First-principles data

At the r2SCAN+rVV10 level, tetragonal Pd4AgAl5 in P4/mmm shows a ΔE_f of -0.72 eV atom⁻¹.
According to LDA, Tl2CdZnF6 in P4/mmm has a ΔE_f of -2.16 eV atom⁻¹.
At the PET-MAD-S 1.6 (machine-learned potential) level, Ca2Cu3 in P-3m1 shows a lowest optical-branch frequency at the BZ center (negative for an imaginary mode) of 88.04 cm-1.
At the PET-OMat-S (machine-learned potential) level, tetragonal LiGaS2 in I-42d shows a ΔE_f of -1.04 eV atom⁻¹.
At the PET-OMAD-S (machine-learned potential) level, Nb3Rh in Pm-3n (remark: without LO-TO splitting) shows a highest-frequency Γ mode without LO–TO splitting of 262 cm-1.
At the HSE06 level, cubic Rb2NaHgF6 in Fm-3m shows a volume per atom of 17.4 Å³/atom.
At the vdW-DF-cx level, rhombohedral Hf2Mn3Fe in R-3m (uniaxial [0001] strain of -1%) shows a computed E_g of 0.00 eV.
At the r2SCAN level, tetragonal Sr2SeH2 in I4/mmm ([110], [001] shear strain component = +4.5%) shows a strain energy of 2.254 meV atom⁻¹ and a shearing stress (τ) of 0.807 GPa.
According to PBEsol, Ba2PbSnSe3S in Pm (on the lattice of Ba2CaSnSe3S) has a lowest optical-branch frequency at the BZ center (negative for an imaginary mode) of 21.42 cm-1.
According to rVV10, monoclinic Hg3GeSe4 in C2 has a ΔE_f of -0.11 eV atom⁻¹.
At the r2SCAN+rVV10 level, tetragonal TiNiGa in I4mm shows a (ρλ)_ab of 14.09 10⁻¹⁶ Ω m² and a c-axis resistivity scaling figure of merit (ρ_0λ) of 8.862 10⁻¹⁶ Ω m².
According to PBEsol, rhombohedral Cs3Na3P2 in R-3m has a computed smallest direct gap of 0.566 eV.
According to MACE-MPA-0+D3(BJ) (machine-learned potential), SnPtS3Se in Cm has a ΔE_f of -0.45 eV atom⁻¹.
At the AM05 level, monoclinic CdSbO2I in P21/m shows a CBM effective mass of 0.43 mₑ.
According to r2SCAN, tetragonal InGa6P7 in I-4m2 has a harmonic mean of the directional hole effective masses of 0.248 mₑ.
At the PBEsol level, rhombohedral TaNb2Au6 in R-3m (at a pressure of 6 GPa) shows a lowest optical-branch frequency at the BZ center (negative for an imaginary mode) of 54.22 cm-1.